3C-SiC (F-43m), Ta on Si's site, charge +1, no free-carrier scattering
functional: PBEsol (partly with r2SCAN force constants) + T-matrix and Boltzmann transport
remark: the same calculation in r2SCAN missed its lab check on dopants that give free carriers; the defect's scattering is probably a little low; from a small supercell, whose images affect the defect strongly
lattice thermal conductivity at 300 K for a defect concentration of 1 × 10¹⁷ cm⁻³: 476 W/(m K)
phononic thermal conductivity at 300 K with 1 × 10¹⁸ defects per cubic centimeter: 438 W/(m K)
lattice thermal conductivity κ_l (300 K, 1e19 defects/cm³): 332 W/(m K)
lattice contribution to the thermal conductivity at 300 K with 1 × 10²⁰ defects per cm³: 153 W/(m K)

α-Al2O3 (R-3c), V_Al, [defect] = 1×10²⁰ cm⁻³, q = -3, ignoring scattering from mobile carriers
functional: r2SCAN + T-matrix and Boltzmann transport
remark: this method missed its lab check on dopants that give free carriers; the defect's scattering is probably a little low; the change in the bonds probably reaches beyond the atoms calculated; a lower structure may have been missed; this charge state may not be the stable one
κ_lat perpendicular to c at 300 K: 29.5 W/(m K)
c-axis lattice thermal conductivity κ_L at 300 K: 30.1 W/(m K)

ZnInGaO4 (R3m), Li on Zn's site, ordered model, charge -1, no free-carrier scattering, 1e20 defects/cm³, averaged over directions
functional: HSE06 (partly with r2SCAN force constants) + T-matrix and Boltzmann transport
remark: the same calculation in r2SCAN missed its lab check on dopants that give free carriers; the defect's scattering is probably a little low; the real, disordered material conducts heat much less well
lattice thermal conductivity at 300 K with a boundary scattering length of 20 nm: 5.32 W/(m K)
lattice thermal conductivity at 300 K with a boundary scattering length of 100 nm: 9.35 W/(m K)
lattice thermal conductivity at 300 K with a boundary scattering length of 1000 nm: 16.0 W/(m K)

C (Fd-3m), Se on C's site, charge +2, no free-carrier scattering
functional: PBEsol (partly with r2SCAN force constants) + T-matrix and Boltzmann transport
remark: the same calculation in r2SCAN missed its lab check on dopants that give free carriers; from a small supercell, whose images affect the defect strongly
lattice thermal conductivity at 300 K for a defect concentration of 1 × 10¹⁷ cm⁻³: 2290 W/(m K)
phononic thermal conductivity at 300 K with 1 × 10¹⁸ defects per cubic centimeter: 2130 W/(m K)
lattice thermal conductivity κ_l (300 K, 1e19 defects/cm³): 1510 W/(m K)
lattice contribution to the thermal conductivity at 300 K with 1 × 10²⁰ defects per cm³: 580 W/(m K)

wurtzite AlN, Ba at the Al position, q = -1, defect density 1×10²⁰ cm⁻³, without phonon-carrier scattering, orientational average
functional: r2SCAN + T-matrix and Boltzmann transport
remark: this method missed its lab check on dopants that give free carriers; the defect's scattering is probably a little low
LTC at 300 K with the defect modelled solely by changes in interatomic force constants: 134 W/(m K)